First-principles data

1. MgSc2S4 [Fd-3m]: HSEsol formation energy per atom -2.04 eV atom⁻¹
2. CsPbLuF$_{6}$ [P-1]: GGA-PBE formation energy per atom -3.17 eV atom⁻¹
3. NaLi$_{2}$GdBi$_{2}$ [P-3m1]: r²SCAN formation energy per atom -0.77 eV atom⁻¹
4. Lu$_{2}$CoGaO$_{6}$ [P31m]: r²SCAN+U formation energy per atom -2.79 eV atom⁻¹
5. Ti4Nb3Ga [R-3m]: GGA-PBE formation energy per atom -0.08 eV atom⁻¹
6. RaAg$_{2}$SiSe$_{4}$ [I222]: r²SCAN+rVV10 formation energy per atom -0.90 eV atom⁻¹
7. CsOH [Cmc2$_{1}$]: r²SCAN+rVV10 formation energy per atom -1.47 eV atom⁻¹ [measured: CsOH (Cmcm): formation enthalpy -416.2 kJ/mol (298.15 K)]
8. CmPdAl [P-62m]: r²SCAN formation energy per atom -0.80 eV atom⁻¹
9. Mn$_{4}$GeSb$_{3}$ [P6$_{3}$/mmc]: r²SCAN formation energy per atom -0.17 eV atom⁻¹
10. LaScSe$_{3}$ [Pnma]: GGA-PBE formation energy per atom -1.89 eV atom⁻¹
11. Na$_{2}$Pd$_{2}$Sn [P-3m1]: r²SCAN formation energy per atom -0.34 eV atom⁻¹
12. Cs$_{3}$CuC$_{4}$ [R-3m]: r²SCAN formation energy per atom 0.21 eV atom⁻¹
13. Ti$_{3}$CrC$_{4}$ [Pm-3m], NM calculation: r²SCAN formation energy per atom -0.60 eV atom⁻¹
14. CoPS [Pmn21]: r²SCAN formation energy per atom -0.61 eV atom⁻¹
15. Mn$_{2}$SnSeS$_{3}$ [Amm2]: r²SCAN formation energy per atom -0.80 eV atom⁻¹
16. RhPd5Pt2 [I4/mmm]: GGA-PBE formation energy per atom 0.00 eV atom⁻¹
17. Mn$_{2}$Fe$_{2}$RhZn [P4/nmm]: r²SCAN formation energy per atom -0.17 eV atom⁻¹
18. Rb$_{2}$Mn$_{2}$CrS$_{4}$ [Ibam]: r²SCAN formation energy per atom -1.21 eV atom⁻¹
19. LiPt4Zn3 [P4/mmm]: r²SCAN formation energy per atom -0.61 eV atom⁻¹
20. orthorhombic perovskite CaRuO$_{3}$: r²SCAN formation energy per atom -2.08 eV atom⁻¹
21. NbIrSi [F-43m]: GGA-PBE formation energy per atom -0.73 eV atom⁻¹
22. Be2BrCl3 [Pmn21]: HSE06 formation energy per atom -1.45 eV atom⁻¹
23. NaLiRe$_{2}$O$_{8}$ [C2]: r²SCAN formation energy per atom -1.96 eV atom⁻¹
24. SeO2 [Pm]: r²SCAN+rVV10 formation energy per atom -0.71 eV atom⁻¹ [measured: SeO2 (P42/mbc): formation enthalpy -225.4 kJ/mol (298 K)]